Computed values

Crystal  Symmetry  Case  Theory  Remark  Result
In2Ga4AsP3BiSb  #5  -  PET-OMAD-S (machine-learned potential)  -  formation energy -0.16 eV/atom
SrAl2Ge2O8  #147  -  HSE06  doubtful: it includes the strain energy of another functional's geometry  formation energy -2.61 eV/atom
La4Au2Zn3Ag3  Fmm2  -  HSE06  -  V/N 24.1 Å³ per atom
NbRh2Zn  P4/mmm  -  HSE06  -  calculated energy band gap 0.00 eV
SrO4Br2  Ccce  on the lattice of SrO4Cl2  rVV10  -  calculated energy band gap 1.18 eV
Hf2SiB6  P6/mmm  -  PBEsol  -  bulk elastic modulus 202 GPa
Ta2NbPt3Al6  #65  -  PET-OMat-S (machine-learned potential)  -  bulk elastic modulus 161 GPa
Mn3HgSe2Te2  #156  -  PET-OMat-S (machine-learned potential)  not the ground state  V/N 30.0 Å³ per atom